3-fold coordinated vacancy in 6-nm-thick HfO2 on 3.3-nm-thick SiO2 by VASP (HSE06 single points, Freysoldt) => EB 0.000 eV, memory window 4.73 V, common logarithm of the retention lifetime in seconds 7.85, log10 erase time (s) 0.333
N2/MgO(001) adsorption system at a substrate strain of −1% by VASP (PBE-D3) => EB 0.117 eV
H2O···Na adsorption complex with Na embedded in LiF(001) at +2% substrate strain by VASP (PBE-D3) => EB 0.401 eV
CH4 on Na in LiF(001) at +2% strain by VASP (PBE-D3) => EB 0.0948 eV